r2SCAN+rVV10 run on a shorted capacitor of polar (Pca21) HfO2 (001) between Ni-ended NiSi2(001) electrodes, 8 cation planes thick, fluorite-type NiSi2 strained to fit the film, abrupt single-domain model, polarization counted from cubic fluorite, at the interface that the polarization points toward (remark: not checked against measurements; the electrode is strained by up to 6.7%) finished: area-normalised count of contacts from film oxygen to electrode nickel = 7.6 per nm², d_min(O_film–Ni_electrode) = 1.93 Å, ⟨d⟩ of O(film)–Ni(electrode) contacts = 1.93 Å, area-normalised count of contacts from film hafnium to electrode nickel = 30.6 per nm², d_min(Hf_film–Ni_electrode) = 2.94 Å, ⟨d⟩ of Hf(film)–Ni(electrode) contacts = 3.15 Å